DFT results

| Crystal | System | Method | Remark | E_ads − E_ads(clean surface), positive if weaker [eV] |
|---|---|---|---|---|
| CHOH* on N(CH3)2-precovered Mo(110), 4.5 N(CH3)2 nm⁻² | 1.12 nm² surface supercell | r2SCAN+rVV10//rev-vdW-DF2 | the same calculation in rev-vdW-DF2 missed its lab check on clean surfaces; an adsorbed state may be short-lived | 0.28 |
| CH3CH(CH3)OH adsorbed on Ru(0001) precovered with 1.3 dmpd per nm² | 1.59 nm² cell, dmpd: 2,4-dimethylpentadienyl | rev-vdW-DF2 | this method missed its lab check on clean surfaces; the clean surface's cell may differ in width | 0.15 |